Simulation summary

the tetragonal Ni8Sb (100) surface (I4/mmm) (11.3 Å thick film) was studied in GAM, where its work function φ equals 4.37 eV.
A 2D sheet of triclinic In2Sb2Se3Te3 (P1) (2L) was studied in TM (remark: doubtful), where its work function φ equals 5.27 eV.
Within PBEsol, the orthorhombic TiNiP (001) surface (Pnma) (6.9 Å thick film) is found to have a work function φ of 3.75 eV.
Within PBEsol, the orthorhombic V5Cu (010) surface (Cmmm) (18.0 Å thick film) is found to have a work function φ of 4.89 eV.
Within r2SCAN+D3(BJ), the tetragonal zinc selenide (110) surface (P42/mnm) (12.1 Å thick film) (remark: doubtful: the cell's symmetry or starting geometry may have kept it from a lower structure) is found to have a work function φ of 4.90 eV. As measured, ZnSe (F-43m) has a work function of 4.84 eV.
The (110) surface of Sc2RuNi (Fm-3m) (4.4 Å film) was studied in r2SCAN+rVV10, where its work function φ equals 3.75 eV.
The (11-20) surface of BaSrPd2P2 (P-3m1) (4.1 Å film) was studied in r2SCAN+SOC, where its work function φ equals 2.39 eV.
the tetragonal Y4RuCu3 (110) surface (P4/mmm) (12.0 Å thick film) was studied in PBEsol, where its work function φ equals 3.41 eV.
Within HSE06, the (10-10) surface of AuIn2Sn2Sb (R-3m) (9.2 Å film) is found to have a work function φ of 4.28 eV.
Within SG4, the (010) surface of Pd3Ge (Pnma) (3.9 Å film) is found to have a work function φ of 4.40 eV.
the epsilon-nickel nitride (11-20) surface (9.1 Å thick film) was studied in r2SCAN, where its work function φ equals 4.55 eV.
Within HSE06, a (010) surface slab of Zr3Pt3ZnAl2 (approximately 12 Å in thickness, {10-10}-oriented in the parent hexagonal frame, palladium in place of the outermost platinum) is found to have a work function φ of 3.79 eV.
The (110) surface of MgSc2Ir (P4/mmm) (4.4 Å film) was studied in HSE06, where its work function φ equals 3.42 eV.
The (100) surface of Pd2Au3Sn2 (C2/m) (13.8 Å film) was studied in HSE06, where its work function φ equals 4.49 eV.
the tetragonal Ta2Rh2In (001) surface (I4/mmm) (8.4 Å thick film) was studied in PBEsol, where its work function φ equals 4.53 eV.
A (11-20) surface slab of CaLaPd4Ga2 (~9 Å thick) was studied in vdW-DF-cx, where its work function φ equals 3.31 eV.